Q: What does r2SCAN meta-GGA give for CaSbAsO6 (space group P-31c) (at 600 K)?
A: The lattice thermal conductivity (a) is 7.1 W/(m K), the lattice thermal conductivity (b) is 7.1 W/(m K) and the lattice thermal conductivity (c) is 2.7 W/(m K).

Q: What does r2SCAN meta-GGA give for TaCuO$_3$F (space group P-1) (T = 300 K)?
A: The lattice thermal conductivity is 8.3 W/(m K), the isotopically pure lattice thermal conductivity is 8.3 W/(m K), the lattice thermal conductivity in 100 nm grains is 5.4 W/(m K), the lattice thermal diffusivity is 3.2 mm²/s, the isochoric heat capacity is 2.57 MJ/(m³ K) and the heat capacity weighted anharmonic linewidth percent of frequency is 1.7.

Task: estimate the r2SCAN meta-GGA result for AgTaWO$_6$ (silver tantalum tungsten oxide) (space group R3) (T = 300 K).
Answer: lattice thermal conductivity 4.6 W/(m K), isotopically pure lattice thermal conductivity 4.6 W/(m K), lattice thermal conductivity in 100 nm grains 4.1 W/(m K), lattice thermal diffusivity 1.8 mm²/s, isochoric heat capacity 2.51 MJ/(m³ K) and heat capacity weighted anharmonic linewidth percent of frequency 3.0

Q: What does r2SCAN meta-GGA give for Sc$_2$P$_3$N$_7$ (space group P-42$_1$m) (T = 600 K)?
A: The lattice thermal conductivity is 4.7 W/(m K), the isotopically pure lattice thermal conductivity is 4.7 W/(m K), the lattice thermal conductivity in 100 nm grains is 3.7 W/(m K), the lattice thermal diffusivity is 1.4 mm²/s, the isochoric heat capacity is 3.34 MJ/(m³ K) and the heat capacity weighted anharmonic linewidth percent of frequency is 3.0.

Q: What does r2SCAN meta-GGA give for ZnPdO$_3$ (zinc palladium oxide) (space group R-3) (T = 600 K)?
A: The lattice thermal conductivity (a) is 6.0 W/(m K), the lattice thermal conductivity (b) is 6.0 W/(m K) and the lattice thermal conductivity (c) is 3.6 W/(m K).

Task: estimate the r2SCAN+rVV10 result for SnZnSbP (space group I2$_1$2$_1$2$_1$) (T = 300 K).
Answer: lattice thermal conductivity 13 W/(m K), isotopically pure lattice thermal conductivity 13 W/(m K), lattice thermal conductivity in 100 nm grains 5.3 W/(m K), lattice thermal diffusivity 8.7 mm²/s, isochoric heat capacity 1.46 MJ/(m³ K) and heat capacity weighted anharmonic linewidth percent of frequency 0.69

Task: estimate the r2SCAN meta-GGA result for ScSbO$_4$ (space group Cmmm) (T = 600 K).
Answer: lattice thermal conductivity 15 W/(m K), isotopically pure lattice thermal conductivity 15 W/(m K), lattice thermal conductivity in 100 nm grains 11 W/(m K), lattice thermal diffusivity 4.8 mm²/s, isochoric heat capacity 3.20 MJ/(m³ K) and heat capacity weighted anharmonic linewidth percent of frequency 2.2

Task: estimate the r2SCAN meta-GGA result for SnSrGeO$_5$ (space group C2/c) (T = 300 K).
Answer: lattice thermal conductivity 4.2 W/(m K), isotopically pure lattice thermal conductivity 4.3 W/(m K), lattice thermal conductivity in 100 nm grains 3.1 W/(m K), lattice thermal diffusivity 1.8 mm²/s, isochoric heat capacity 2.32 MJ/(m³ K) and heat capacity weighted anharmonic linewidth percent of frequency 2.3

Task: estimate the r2SCAN meta-GGA result for AgSi2BO6 (space group C2/c) (at 300 K).
Answer: lattice thermal conductivity (a) 3.8 W/(m K), lattice thermal conductivity (b) 2.4 W/(m K) and lattice thermal conductivity (c) 6.0 W/(m K)

Task: estimate the r2SCAN+U result for huebnerite manganese(II) tungstate (T = 600 K).
Answer: lattice thermal conductivity 2.9 W/(m K), isotopically pure lattice thermal conductivity 2.9 W/(m K), lattice thermal conductivity in 100 nm grains 2.5 W/(m K), lattice thermal diffusivity 0.89 mm²/s, isochoric heat capacity 3.28 MJ/(m³ K) and heat capacity weighted anharmonic linewidth percent of frequency 4.2

Q: What does r2SCAN+rVV10 give for Nb$_4$SiTe$_4$ (space group Pbam) (T = 600 K) (remark: metallic, and in good metals electrons carry most of the heat; the lattice part leaves out scattering by electrons, so may be too high)?
A: The lattice thermal conductivity is 3.7 W/(m K), the isotopically pure lattice thermal conductivity is 3.8 W/(m K), the lattice thermal conductivity in 100 nm grains is 2.5 W/(m K), the lattice thermal diffusivity is 2.4 mm²/s, the isochoric heat capacity is 1.54 MJ/(m³ K) and the heat capacity weighted anharmonic linewidth percent of frequency is 2.1.

Q: What does r2SCAN meta-GGA give for ZnCePO (space group R-3m) (T = 600 K)?
A: The lattice thermal conductivity (a) is 4.1 W/(m K), the lattice thermal conductivity (b) is 4.1 W/(m K) and the lattice thermal conductivity (c) is 2.7 W/(m K).

Task: estimate the r2SCAN meta-GGA result for Ge3Si (space group P-4m2) (at 300 K).
Answer: lattice thermal conductivity (a) 58 W/(m K), lattice thermal conductivity (b) 58 W/(m K) and lattice thermal conductivity (c) 48 W/(m K)

Task: estimate the r2SCAN meta-GGA result for BaVO$_6$As (space group P2$_1$/c) (T = 300 K).
Answer: lattice thermal conductivity 1.7 W/(m K), isotopically pure lattice thermal conductivity 1.7 W/(m K), lattice thermal conductivity in 100 nm grains 1.4 W/(m K), lattice thermal diffusivity 0.79 mm²/s, isochoric heat capacity 2.10 MJ/(m³ K) and heat capacity weighted anharmonic linewidth percent of frequency 2.9

Q: What does r2SCAN meta-GGA give for Sr$_2$CuRhO$_6$ (strontium copper rhodium oxide) (space group I4/m) (T = 300 K) (remark: metallic, and in good metals electrons carry most of the heat; the lattice part leaves out scattering by electrons, so may be too high)?
A: The lattice thermal conductivity is 2.3 W/(m K), the isotopically pure lattice thermal conductivity is 2.3 W/(m K), the lattice thermal conductivity in 100 nm grains is 2.0 W/(m K), the lattice thermal diffusivity is 0.80 mm²/s, the isochoric heat capacity is 2.89 MJ/(m³ K) and the heat capacity weighted anharmonic linewidth percent of frequency is 5.0.

Q: What does r2SCAN meta-GGA give for hexagonal chromium disilicide (T = 600 K)?
A: The lattice thermal conductivity (a) is 12 W/(m K), the lattice thermal conductivity (b) is 12 W/(m K) and the lattice thermal conductivity (c) is 17 W/(m K).